## low-cristobalite SiO₂(101) (single-silanol coverage: 4.9 nm⁻²), band of the O-H stretch of hydrogen-bonded OH bonded to Si (the higher in wavenumber of 2 such; one mode per cell) at the reacting site after the step O-SiMe3* + SiH2(NEt2)2 → O-SiH2(NEt2)* + SiMe3(NEt2) (earlier: SiMe3(NMe2) binds at O-H and loses NMe2 as HNMe2), 1.6 nm² surface cell
r2SCAN+rVV10 results
remark: not checked against measurements; the product may have lower forms
per-cell infrared absorption intensity for light polarized normal to the surface: 20 km/mol

## clean Mo(110) surface, band of the rock of CH3 bonded to C (mixed with the bend of CH bonded to two C and three Mo; bend of CH bonded to two C, Mo and Pt; one mode per cell) at the reacting site after the step Pt(MeCp)Me3 → Pt(MeCp)Me2* + Me*, 1.1 nm² surface cell
PBEsol results
remark: not checked against measurements; other bonds also changed, which the equation doesn't show; the product may have lower forms
per-cell infrared absorption intensity for light polarized normal to the surface: 0.1 km/mol

## β-Si₃N₄(0001) with surface densities of 6.0 nm⁻² for NH₂ and 6.0 nm⁻² for NH, band of the antisymmetric Si-N stretch of N bonded to Hf and two Si (one mode per cell) at the reacting site after the step N-H* + N-Hf(NH2)3* → (N)2Hf(NH2)2* + NH3 (earlier: HfCl4 binds at N-H and loses Cl as HCl, then NH3 replaces the grafted group's Cl with NH2, releasing HCl (three times)), 1.5 nm² surface cell
PBEsol results
remark: not checked against measurements; the product may have lower forms; rough, from few k-points
in-plane infrared intensity Ix + Iy per cell: 740 km/mol

## otherwise H-passivated (110) surface of Si, band of the Si-H stretch of SiH bonded to three Si (one mode per cell) beside the reacting site before the step SbH3(g) → SbH2* + H* (at two bonded surface atoms (bare Si and bare Si)), 1.3 nm² surface cell
rev-vdW-DF2 results
remark: not checked against measurements
per-cell infrared absorption intensity for light polarized normal to the surface: 7.4 km/mol

## O/Ir(111) at θ = 1/4 ML, fcc hollow sites, (2×2), band of the skeletal bend at CH bonded to two C and Ru (mixed with the bend of CH bonded to two C and Ru; the 2nd highest in wavenumber of 3 such; one mode per cell) at the reacting site after the step Ru(EtCp)2 → C14H17Ru* + H* (Ru(EtCp)2 dissociates at a C-H bond of an ethyl's CH3), 1.0 nm² surface cell
PBEsol results
remark: not checked against measurements; the product may have lower forms
per-cell infrared absorption intensity for light polarized normal to the surface: 0.2 km/mol

## OH-terminated amorphous InGaZnO₄ (6.9 OH nm⁻²), band of the Ga-O stretch of OH bonded to Ga (one mode per cell) at the reacting site after the step O-H* + O-AlCl2* → (O)2AlCl* + HCl (earlier: AlCl3 monomer binds at O-H and loses Cl as HCl), 1.2 nm² surface cell
PBEsol results
remark: not checked against measurements; one small patch, and a learned potential made the glass; other bonds also changed, which the equation doesn't show; the product may have lower forms; rough, from few k-points
in-plane infrared intensity Ix + Iy per cell: 97 km/mol

## Si₀.₅Ge₀.₅(100) surface with OH on the dimer Si and H on the dimer Ge, in a zigzag pattern along each row, band of the bend of GeH bonded to Ge and two Si (2 modes per cell) at the reacting site after the step O-H* + SiMe3(NMe2) → O-SiMe3* + HNMe2, 1.2 nm² surface cell
r2SCAN+rVV10 results
remark: not checked against measurements; one random arrangement of the alloy; the product may have lower forms
per-cell infrared absorption intensity for light polarized normal to the surface: 0.5 km/mol

## hydroxylated hexagonal La₂O₃(0001) at a coverage of 10.0 OH per nm², band of the O-H stretch of weakly hydrogen-bonded OH bonded to three La (one mode per cell) at the reacting site after the step O-H* + SiMe3(NMe2) → O-SiMe3* + HNMe2, 1.2 nm² surface cell
PBEsol results
remark: not checked against measurements; one of several forms of this termination; the product may have lower forms
per-cell infrared absorption intensity for light polarized normal to the surface: 38 km/mol

## OH-terminated amorphous HfO₂ (6.7 OH nm⁻²), band of the bend of OH bonded to two Hf (the 3rd highest in wavenumber of 6 such; 3 modes per cell), 1.2 nm² surface cell
PBEsol results
remark: not checked against measurements; one small patch, and a learned potential made the glass
per-cell infrared absorption intensity for light polarized normal to the surface: 42 km/mol

## amorphous Al2O3 with 7.2 OH per nm², band of the O-H stretch of hydrogen-bonded OH bonded to two Al (the lower in wavenumber of 2 such; one mode per cell), 1.1 nm² cell
r2SCAN+rVV10 results
remark: not checked against measurements; one small patch, and a learned potential made the glass
per-cell infrared absorption intensity for light polarized normal to the surface: 51 km/mol

## clean Ta(110) surface, band of the bend of CH bonded to two C and Ru (mixed with the C-C stretch of CH bonded to two C and Ru; the highest in wavenumber of 6 such; 2 modes per cell) at the reacting site after the step RuCp2 → Ru(C5H5)* + C5H5*, 1.2 nm² surface cell
r2SCAN+rVV10 results
remark: not checked against measurements; the product may have lower forms
per-cell infrared absorption intensity for light polarized normal to the surface: 0.1 km/mol